Simulation summary

crystal, symmetry, system, method, remark, result
baddeleyite-type HfO2, -, "complex of a Si dopant on a Hf site and a Zr dopant on a Hf site, charge +1, spin 1/2, about C1 symmetry, nucleus: O with 3 Hf at 2.07 to 2.18 Å and 1 O at 2.18 Å, with the most spin", PBEsol on HSE06 geometries, -, isotropic ¹⁷O hyperfine coupling a -48.2 MHz; axial ¹⁷O hyperfine coupling b (A∥ = a + 2b) -70.0 MHz; quadrupole coupling eQVzz/h of ¹⁷O -6.02 MHz; net spin on the atom (in its Voronoi cell) 0.442 electrons
quartz (SiO2), P3_221, "complex of an Al dopant on a Si site and a Hf dopant on a Si site, charge 0, spin 1/2, about C1 symmetry, nucleus: O with 1 Al at 1.79 Å and 1 Hf at 2.01 Å, with the most spin", DD-PBE0 on HSE06 geometries, "HSE06, which gave the structure, may spread the hole too far", isotropic ¹⁷O hyperfine coupling a -58.2 MHz; axial ¹⁷O hyperfine coupling b (A∥ = a + 2b) -118 MHz; quadrupole coupling eQVzz/h of ¹⁷O -14.2 MHz; net spin on the atom (in its Voronoi cell) 0.794 electrons
alpha-Al2O3, R-3c, "Rh dopant on an Al site, charge -3, spin 1/2, about C1 symmetry, nucleus: O with 4 Al at 1.85 to 2.00 Å, 2.97 Å from the atom with the most spin", DFT-HSE06, this charge is never the stable one, isotropic ¹⁷O hyperfine coupling a -16.4 MHz; axial ¹⁷O hyperfine coupling b (A∥ = a + 2b) -2.48 MHz; quadrupole coupling eQVzz/h of ¹⁷O 2.23 MHz; field-gradient asymmetry η 0.19; net spin on the atom (in its Voronoi cell) 0.024 electrons; net s spin on the atom (in its PAW sphere) 0.002 electrons
monoclinic ZrO2, -, "complex of a N dopant on an O site and a Sr dopant on a Zr site, charge +2, spin 1/2, on the O site with 3 Zr at a mean 2.09 Å, about C1 symmetry, nucleus: O with 1 N at 1.34 Å and 3 Zr at 2.29 to 2.61 Å, 1.34 Å from the atom with the most spin", DD-PBE0 on HSE06 geometries, -, isotropic ¹⁷O hyperfine coupling a -20.7 MHz; axial ¹⁷O hyperfine coupling b (A∥ = a + 2b) -33.2 MHz; quadrupole coupling eQVzz/h of ¹⁷O -11.3 MHz; net spin on the atom (in its Voronoi cell) 0.177 electrons
HfZrO4, Pc, "Al on Zr's site next to Y on Zr's site, polar orthorhombic phase, Hf and Zr in alternate (001) planes, charge -1, spin 1/2, about C1 symmetry, nucleus: O with 1 Al at 2.00 Å, 1 Zr at 2.06 Å and 1 Hf at 2.17 Å, 2.3 Å from the atom with the most spin", PBEsol on HSE06 geometries, this charge is never the stable one, isotropic ¹⁷O hyperfine coupling a -34.6 MHz; axial ¹⁷O hyperfine coupling b (A∥ = a + 2b) -43.4 MHz; quadrupole coupling eQVzz/h of ¹⁷O -3.62 MHz; net spin on the atom (in its Voronoi cell) 0.278 electrons
HfSiO4, I41/amd, "Al on Si's site next to La on Hf's site, charge -1, spin 1/2, about C1 symmetry, nucleus: O with 1 Al at 1.75 Å and 2 Hf at 2.05 to 2.80 Å, with the most spin", PBEsol on HSE06 geometries, -, isotropic ¹⁷O hyperfine coupling a -22.2 MHz; axial ¹⁷O hyperfine coupling b (A∥ = a + 2b) -83.1 MHz; quadrupole coupling eQVzz/h of ¹⁷O -9.46 MHz; net spin on the atom (in its Voronoi cell) 0.538 electrons